Task: estimate the SevenNet-l3i5 (machine-learned potential) result for antiferrodistortive SrTiO<sub>3</sub>(100) (11.1-Å-thick slab).
Answer: surface energy 0.90 J/m²

Q: What does DFT (PBE) give for MnCoNi<sub>2</sub>(110) in Pmmm, No. 47 (8.3-Å-thick slab) (remark: doubtful)?
A: The surface energy is 1.91 J/m².

Q: What does DFT (r2SCAN) give for CsAg<sub>3</sub>S<sub>2</sub>(100) in C2/m, No. 12 (21.9-Å-thick slab)?
A: The surface energy is 0.45 J/m².

Task: estimate the PBE+D3(BJ) result for BaCdSbF(100) in P4/nmm, No. 129 (7.0-Å-thick slab) (remark: doubtful: it includes the strain energy of another functional's geometry).
Answer: surface energy 0.70 J/m²